Simulation summary

compound & space group & theory & remark & calculated band gap Eg [eV] \\
\hline
Na2InAlTe4 & I-4 & HSE06 & - & 2.5 \\
Ca2YW2O8(AsO4) & I41/a & GW (G0W0@r²SCAN) & - & 6.3 \\
Ba2EuUO6 & P21/c & r2SCAN & - & 0.0 \\
Rb3Pd2F7 & I4/mmm & r2SCAN & - & 2.0 \\
FrKSe5 & Cm & r²SCAN+rVV10 & - & 1.2 \\
BaBeO2 & P3121 & r2SCAN & - & 4.8 \\
NaCr2ThO8 & I-4m2 & HSE06 & - & 2.1 \\
La3Rh2AgIn3 & P-62m & r2SCAN & - & 0.0 \\
C12H12CdCl2N4 & P-1 & HSE06 & - & 4.5 \\
Mg2NiPdGa4 & Amm2 & r2SCAN & - & 0.0 \\
CoGeOS & P21/m & HSE06 & - & 0.9 \\
Ba2Au5Zn5 & Amm2 & r2SCAN & - & 0.0 \\
Hf5NiSn3 & P63/mcm & r2SCAN & - & 0.0 \\
Li4Y3MnSe8 & R-3m & HSE06 & - & 0.0 \\
Tl4HoEr3S8 & R-3m & HSE06 & 4f levels left out & 1.9 \\
SrScAsO & Pmc21 & HSE06 & - & 2.2 \\
SrHfS3 & R-3 & HSE06 & - & 3.4 \\
AlCm3S6 & Cmc21 & HSE06 & - & 3.1 \\
Rb3Ag2FeCl9 & P-3m1 & HSE06 & - & 0.0 \\
Na2CaRuCl8 & P2/m & r²SCAN+rVV10 & - & 0.7 \\
BaAu6Ge2 & P4/mmm & HSE06 & - & 0.0 \\
Mg2Pt8As & P4/mmm & r2SCAN & - & 0.0 \\
SrHfWO6 & P-31c & r2SCAN & - & 3.9 \\
KIn2NpI6 & R3 & HSE06 & - & 2.9 \\
KAsO3 & Pbcn & r2SCAN & - & 4.1 \\
Ca2MnWO6 & R3 & HSE06 & - & 3.3 \\
CoCrSe3 & Cmc21 & HSE06 & - & 0.0 \\
Pb2V5O12 & P2/c & r²SCAN+U & - & 1.8 \\
NaSn2(PO4)3 & R-3c & HSE06 & - & 5.4 \\
Sc4SnN2S & P-6m2 & HSE06 & - & 0.0 \\
Sb4S5Cl2 & Pnma & HSE06 & - & 2.4 \\
Rb2KMg2F7 & I4/mmm & HSE06 & - & 8.8 \\